SrY2RhO6 [P21/c], (001) surface, ending in O over O and SrRh, from the bulk band edges by DFT-HSE06 -> VBM depth below vacuum 4.39 eV
BaCaSn2O6(100) slab [No. 31], top layer BaCaO2, then O, from the bulk band edges by DFT-r2SCAN -> VBM depth below vacuum 4.38 eV
InGa7N8(001) slab [No. 8], top layer Ga2N2, then InGaN2, from the bulk band edges by DFT-HSE06 -> VBM depth below vacuum 6.67 eV
Sr3NiNb2O9 [P-3m1], (0001) surface, ending in half a plane of Ni over SrO3, from the bulk band edges by r2SCAN+U -> VBM depth below vacuum 4.63 eV
CuAlTeSe(11-1) slab [No. 9], top layer Te, then Al, Te and Al, from the bulk band edges by DFT-HSE06 -> VBM depth below vacuum 5.67 eV
CoMnV4O12 [P1], (01-1) surface, ending in 2 O over CoV2, from the bulk band edges by DFT-HSE06 -> VBM depth below vacuum 8.20 eV
LaGaOS2(011) slab [No. 57], top layer GaS, then La, from the bulk band edges by DFT-HSE06 -> VBM depth below vacuum 5.74 eV
LaY7O12(011) slab [No. 24], top layer YO3, then 2 Y, from the bulk band edges by DFT-r2SCAN -> VBM depth below vacuum 5.04 eV